transition-state theory on rev-vdW-DF2//r2SCAN+rVV10 gives the reaction MoO2Cl2 → MoO2Cl* + Cl* at a full inhibitor layer of benzenethiol (bound by PhSH → C6H5S* + ½ H2; 2.8 per nm²) on clean (100)-oriented TiN surface (lateral cell area 1.78 nm², under 10 Pa of gas) (remark: not checked against measurements; from a constrained structure, not a true saddle; the inhibitors move aside, over an unknown barrier; with estimated vibrations) a log10 of the reverse rate constant in s⁻¹ (400 °C) of 11.0 and a log10 of the forward rate per site in s⁻¹, ignoring the reverse reaction (400 °C) of 4.2.